Computed values

Q: What does PET-OMAD-S (machine-learned potential) give for intermetallic AuZn2Pb (space group P4/mmm, tetragonal) (remark: without LO-TO splitting)?
A: The maximum zone-center phonon frequency (no LO-TO splitting) is 151 cm-1.

Task: estimate the PBEsol result for La2Zn2SiGe (space group P-6m2, hexagonal).
Answer: mass density 6.395 g/cm³, mean distance to the closest neighbouring atom 2.698 Å, a-axis lattice constant 4.206 Å, lattice parameter c 8.633 Å and mean bond length between the La site and its 12 nearest neighbours 3.249 Å

Q: What does rev-vdW-DF2 give for Al2SeS (space group R3m, rhombohedral)?
A: The average volume per atom is 23.4 Å3/atom.

Task: estimate the HISS result for intermetallic VZnHgGa (space group Pmma, orthorhombic) (remark: doubtful: it includes the strain energy of another functional's geometry).
Answer: energy relative to the Pmmm ordering 21.71 meV atom⁻¹